r2SCAN run on amorphous indium-zinc oxide (1:2 In:Zn), Zn atom (bonded to 4 O; 3.65 Å from the defect) at an O vacancy holding one H (charge +1; as H on metal; the missing O was bonded to 3 In and 1 Zn; nearest metals Zn at 2.1 Å, In at 2.1 Å, In at 2.6 Å, In at 3.1 Å and In at 3.2 Å) (remark: such values missed their lab check; a learned potential made the glass) finished: zinc-67 quadrupolar coupling C_Q = 19.0 MHz, asymmetry parameter η of the electric field gradient tensor = 0.83
HSE06 on r2SCAN geometries run on amorphous InGaZnO4 quenched at 3 K/ps, Zn atom (bonded to 4 O at 1.91 to 2.14 Å), quenched sample no. 7, free of defects (remark: such values missed their lab check; a learned potential made the glass) finished: zinc-67 quadrupolar coupling C_Q = -20.6 MHz
LAK on r2SCAN geometries run on amorphous In-Ga-Zn oxide (In:Ga:Zn = 4:2:3), Zn atom (bonded to 4 O; 3.40 Å from the defect) at an O vacancy (charge 0; the missing O was bonded to 3 In and 1 Zn; nearest metals Zn at 1.8 Å, In at 2.1 Å, In at 2.6 Å, In at 2.7 Å and Ga at 3.1 Å) (remark: such values missed their lab check; a learned potential made the glass) finished: zinc-67 quadrupolar coupling C_Q = 24.1 MHz
r2SCAN run on amorphous InGaZnO_x (In/Ga/Zn molar ratio 1/1/4), Zn atom (bonded to 4 O; 2.23 Å from the defect) at interstitial H (charge -1; as a hydroxyl; nearest metals Zn at 2.2 Å, Zn at 2.7 Å, In at 2.7 Å, Zn at 2.7 Å and Zn at 2.8 Å) (remark: such values missed their lab check; a learned potential made the glass; it may ionize in a larger cell; metals trap two of the electrons, and in HSE06 such forms are almost never as stable as charge +1) finished: zinc-67 quadrupolar coupling C_Q = 34.2 MHz, asymmetry parameter η of the electric field gradient tensor = 0.54